First-principles data

[r2SCAN+rVV10//rev-vdW-DF2] the reaction CHCHCHCHCCH* → CHCHCHCCH* + CH* on Al-terminated θ-CuAl2(001) (remark: the same calculation in rev-vdW-DF2 missed its lab check; the surface itself rearranges): barrier height from the adsorbed reactant to the transition state = 1.33 eV
[r2SCAN-D4//ωB97X-D3(BJ)] gaseous WO2Et2, name: diethyldioxotungsten (remark: not checked against measurements): VIE = 9.62 eV, IP_ad (cation rearranges during geometry optimization) = 9.14 eV, vertical EA = 0.53 eV, electron affinity (adiabatic) = 1.07 eV, VDE of the anion = 1.75 eV